DFT results

Task: estimate the r2SCAN result for the (010) surface of Sc8As4Se3 (C2/m) (ending in Sc4As2Se over Sc4As2Se2 and, on the other side, ending in Sc4As2Se2 over Sc4As2Se).
Answer: mean surface energy 0.67 J/m² and mean tensile surface stress averaged over directions 1.6 N/m

Q: What does HSE06 give for a native O interstitial (O_i) in C-type lutetium pyrosilicate?
A: The transition level above valence band (+2/+1) is 0.10 eV, the transition level below conduction band (+2/+1) is 6.44 eV, the transition level above valence band (+1/0) is 1.37 eV, the transition level below conduction band (+1/0) is 5.16 eV, the transition level above valence band (0/-2) is 2.73 eV and the transition level below conduction band (0/-2) is 3.81 eV.

Task: estimate the r2SCAN+rVV10 result for Na3SiSe4 (P2_1/c).
Answer: calculated band gap 2.04 eV

Task: estimate the HSE06 result for a missing As atom (VAs) in aluminum arsenide.
Answer: net spin moment (charge +3) 0 μB, net spin moment (charge +1) 0 μB and net spin moment (charge -1) 0 μB